Computed values

We ran HSE06 hybrid DFT on Ca2MgTe2S in #71 and found that its calculated band gap Eg is 2.8 eV. When Li2BaCaAs2 in #164 is calculated with HSE06 hybrid DFT, the calculated min. direct gap is 1.599 eV. We ran optB86b-vdW on PdPt7Ge2 in #8 and found that its volume is 16 A^3/atom. We ran r2SCAN meta-GGA on GaIn4As3P2 in #160 and found that its wavenumber of the lowest-lying optical phonon at the Brillouin zone centre (negative if imaginary) is 35.20 cm^-1. We ran WC on KNaCdTe2 in #119 and found that its elastic modulus C13 is 9.98 GPa, its elastic modulus C33 is 37.40 GPa, its elastic modulus C44 is 0.78 GPa and its νH is 0.386. When AuAlS2 in #13 (+2.25% uniaxial deformation along [001]) is calculated with HSE06 hybrid DFT, the cell length a is 6.954 Å, the unit cell dimension b is 3.528 Å, the unit-cell parameter c is 6.289 Å, the crystallographic density Dx is 6.265 g cm⁻³, the average nearest-neighbour interatomic distance is 2.344 Å and the minimum first-shell distance around S is 2.334 Å. When Ti3N2O3 in #63 is calculated with HLE16, the calculated band gap Eg is 1.4 eV. When CsSrBiBr6 in #149 (under biaxial strain of -1.6% in the (11-20) plane) is calculated with r2SCAN meta-GGA, the volume is 45 A^3/atom. We ran DFT-LDA on Cu2HgGeTe2SSe in Cm (-1.2% uniaxial strain along [001]) and found that its volume is 24 A^3/atom. When half-Heusler LiZnAs (at a pressure of 4.5 GPa) is calculated with DFT (PBEsol) (remark: doubtful), the total (electronic + ionic) dielectric constant is 16. When LiZnAs (zincblende, F-43m) at ambient pressure is measured, the static permittivity is 10. We ran GAM on LiRh2Sn in #225 and found that its density of states N(E) averaged over approximately EF ± 0.2 eV is 0.344 states/eV per atom and its average vF is 6.464 10⁵ m/s. When Hf3S4Se2 in P3m1 is calculated with MACE-MPA-0+D3(BJ) (machine-learned potential), the wavenumber of the lowest-lying optical phonon at the Brillouin zone centre (negative if imaginary) is 16.86 cm^-1. When Al2NP in #31 (at a pressure of 6 GPa) is calculated with MS2, the calculated band gap Eg is 0.6 eV. We ran HSE06 hybrid DFT on LaNiGe2Sn in #107 (remark: without LO-TO splitting) and found that its maximum zone-center phonon frequency (no LO-TO splitting) is 229 cm^-1. When MnRhCoSi in #216 is calculated with HSE06 hybrid DFT, the elastic modulus C44 is 110.5 GPa, the maximum spin magnetic moment on a single atom is 3.839 Bohr magnetons, the νH is 0.296, the longitudinal acoustic velocity (polycrystalline average) is 6.079 km/s, the vt (polycrystal) is 3.273 km/s and the θD^el is 470.1 K. We ran HSE06 hybrid DFT on Cd2AsCl in #122 and found that its formation enthalpy is -0.6 eV per atom.